Simulation summary

PbCdSn2Se4 (#6) | optB86b-vdW | theoretical gap between the highest occupied and lowest unoccupied levels 0.000 eV
Sr-åkermanite (Sr2MgSi2O7) (P-421m), Au substituting for Mg, 1 in 4 | GW (G0W0 from r2SCAN) | theoretical gap between the highest occupied and lowest unoccupied levels 2.857 eV
CuSbSe (#62) | PBEsol | theoretical gap between the highest occupied and lowest unoccupied levels 0.000 eV
Cs2FeNiC6N6 (#225), neutral cesium vacancy (V_Cs), periodic cell with 32 atoms | PBEsol | theoretical gap between the highest occupied and lowest unoccupied levels 0.000 eV
Ti4VGa3 (#139), tin substitutional on gallium (Sn_Ga) (8-fold site), site fraction 1/12 | PBEsol | theoretical gap between the highest occupied and lowest unoccupied levels 0.000 eV
Y3VO6 (#148) | HSE06 | theoretical gap between the highest occupied and lowest unoccupied levels 3.011 eV | maximum site-projected spin moment 1.870 μB
cubic perovskite BaZrO3, hydrogen substitutional on oxygen (H_O), site fraction 1/24 | PBEsol0 | theoretical gap between the highest occupied and lowest unoccupied levels 0.000 eV
PbPoMnO6 (#149), neutral lead self-interstitial (Pb_i), periodic cell with 27 atoms | HSE06 | theoretical gap between the highest occupied and lowest unoccupied levels 0.910 eV | net spin magnetic moment per cell 7 μB | maximum site-projected spin moment 2.922 μB
L12 Pd3Sn (Pm-3m), W substituting for Sn, 1 in 8 | SCAN | theoretical gap between the highest occupied and lowest unoccupied levels 0.000 eV
Ga3As2Sb (#146), neutral gallium-on-arsenic antisite defect (Ga_As) (site 1 of 2), periodic cell with 24 atoms | PBEsol | theoretical gap between the highest occupied and lowest unoccupied levels 0.000 eV
CsAgO (#139), neutral cesium vacancy (V_Cs), periodic cell with 36 atoms | DD-RSH-CAM | theoretical gap between the highest occupied and lowest unoccupied levels 2.196 eV | net spin magnetic moment per cell 1 μB | maximum site-projected spin moment 0.826 μB
Ga7AlN5P3 (#6), neutral nitrogen self-interstitial (N_i), periodic cell with 32 atoms | r2SCAN+D3(BJ) | theoretical gap between the highest occupied and lowest unoccupied levels 0.018 eV